Simulation summary

## the reaction RuCp2* + O* → Ru(cyclo[CCHCHCHCH])(Cp)* + OH* on Ru(0001)
harmonic transition-state theory on rev-vdW-DF2 results
remark: this method missed its lab check on barriers
log₁₀(k1/s⁻¹), forward step, per site with θ = 1 for each adsorbed reactant, T = 200 °C: 4.5
log₁₀(k1/s⁻¹), forward step, per site with θ = 1 for each adsorbed reactant, T = 300 °C: 5.9
log₁₀(k1/s⁻¹), forward step, per site with θ = 1 for each adsorbed reactant, T = 400 °C: 6.9
log10 of the reverse rate constant in s⁻¹ at 300 °C, per site at unit coverages: -9.4

## cyclo[CH₂CH₂CH₂CH₂CH₂CH]* → cyclo[CH₂CH₂CH₂CH₂CHCH]* + H* on Mo(111)
harmonic transition-state theory on optB88-vdW//rev-vdW-DF2 results
remark: the same calculation in rev-vdW-DF2 missed its lab check on barriers
log10 of the rate constant of the forward reaction in s⁻¹ at 200 °C: 9.9
log10 of the rate constant of the forward reaction in s⁻¹ at 300 °C: 10.5
log10 of the rate constant of the forward reaction in s⁻¹ at 400 °C: 10.9
log10 of the reverse rate constant in s⁻¹ at 300 °C, per site at unit coverages: 6.4